Simulation summary

crystal  case  method  remark  segregation energy relative to a substitutional site in bulk Cu (negative = favorable segregation) [eV]
Si segregant at the Σ11 (332)[11̄0] STGB in fcc Cu  solute swapped for a Cu atom 3.3 Å from the plane of the boundary, one per 1.20 nm² of boundary area  r2SCAN  this method missed its lab check  0.02